DFT results

* AlSCl (space group R3m): rev-vdW-DF2 mean atomic volume 23.1 Å³/atom
* AlGaO2 (space group Imm2): r²SCAN+D3(BJ)-ATM mean atomic volume 12.9 Å³/atom
* ZrNbGe2O8 (space group Immm), at 5 GPa: r²SCAN+SOC average DOS within approximately ±0.4 eV of the Fermi level 0.138 states/eV per atom
* GaAlS2Se (space group Cm), -2.4% uniaxial strain along [010]: HSE06 hybrid DFT computed E_g^dir 3.147 eV
* NaRa2O6Br (space group Fm-3m): PET-MAD-S 1.6 (machine-learned potential) Hill shear modulus 50.99 GPa, E_Hill 125.5 GPa, elastic constant C11 139.1 GPa, elastic constant C12 46.62 GPa, elastic constant C44 54.42 GPa, Poisson's ratio from the Hill-averaged bulk and shear moduli 0.230
* SrCa2O3 (space group P-3m1), at 3 GPa: DFT (PBEsol) lowest optical-branch frequency at the BZ center (negative for an imaginary mode) 124.7 cm-1, relative permittivity ε_r (electronic contribution, averaged over directions) 3.902, n_∞ (orientational average) 1.975, birefringence n_∥ − n_⊥ relative to the optic axis 0.002
* GeSi5 (space group Imm2), +3% uniaxial strain along [001], other dimensions held: r2SCAN meta-GGA ΔE vs. the undeformed cell 9.110 meV per atom, uniaxial tensile stress (negative in compression) 4.741 GPa
* HfZrTiSe6 (space group P3m1): rVV10 average DOS within approximately ±0.2 eV of the Fermi level 0.161 states/eV per atom, Hill shear modulus 22.92 GPa, E_Hill 56.79 GPa, elastic constant C11 106.5 GPa, elastic constant C12 24.19 GPa, elastic constant C13 13.06 GPa
* Be3ZnTe4 (space group P-43m): GFN1-xTB (tight binding) mean atomic volume 23.1 Å³/atom
* Ge2BiInTe5 (space group Cm): DFT (PBEsol) (remark: doubtful: differences from other cells or methods may come from unequal k-meshes, smearings or other settings; without LO-TO splitting) highest-frequency Γ mode without LO–TO splitting 152 cm-1
* MgCd2Hg2Te5 (space group R3m), (0001) biaxial strain, ε = +2%: r2SCAN meta-GGA lattice strain perpendicular to the (0001) planes -1.579 %
* Li4IClBr2 (space group I-4): r²SCAN+D3(BJ)-ATM Γ-point frequency of the computational cell's topmost phonon branch 377.9 cm-1, ΔE_mix vs. I-42d Li2ClBr and I-42d Li2IBr 7.439 meV per atom